Within DD-PBE0, the O-site N dopant in amorphous InGaZnO (In/Ga/Zn = 3/2/1) (remark: a learned potential made the glass; not checked against measurements, and a related check on crystals missed; a single hole may be bound too weakly) is found to have a standard deviation over sites of the effective correlation energy U of 0.31 eV.
Within HSE06 (relaxed in HSE06), the N-for-O substitution in amorphous In-Ga oxide with 1 In to every 2 Ga (remark: a learned potential made the glass; not checked against measurements, and a related check on crystals missed) is found to have a standard deviation over sites of the effective correlation energy U of 0.99 eV.
Within HISS, the O-site N dopant in amorphous InGaZnO (In/Ga/Zn = 1/1/4) (remark: a learned potential made the glass; not checked against measurements, and a related check on crystals missed; a single hole may be bound too weakly) is found to have a standard deviation over sites of the effective correlation energy U of 0.72 eV.
Within HSE06 (relaxed in HSE06), the O-site N dopant in amorphous InGaZnO (In/Ga/Zn = 1/3/2) (remark: a learned potential made the glass; not checked against measurements, and a related check on crystals missed) is found to have a standard deviation over sites of the effective correlation energy U of 0.66 eV.
O_i in low-density a-InGaZnO<sub>4</sub> (ρ = 5.53 g/cm³) was studied in HSE06 (relaxed in HSE06) (remark: a learned potential made the glass; not checked against measurements, and a related check on crystals missed), where its standard deviation over sites of the effective correlation energy U equals 0.45 eV.
O interstitial in amorphous In-Zn-O (In:Zn = 5:1) was studied in HSE06 (relaxed in HSE06) (remark: a learned potential made the glass; not checked against measurements, and a related check on crystals missed), where its standard deviation over sites of the effective correlation energy U equals 0.52 eV.
Within r2SCAN meta-GGA, the N-for-O substitution in amorphous In-Zn oxide with 1 In to every 3 Zn (remark: a learned potential made the glass; not checked against measurements, and a related check on crystals missed; a single hole may be bound too weakly) is found to have a standard deviation over sites of the effective correlation energy U of 0.30 eV.
the N-for-O substitution in amorphous In-Ga oxide with 2 In to every 1 Ga was studied in DD-PBE0 (remark: a learned potential made the glass; not checked against measurements, and a related check on crystals missed; a single hole may be bound too weakly), where its standard deviation over sites of the effective correlation energy U equals 0.63 eV.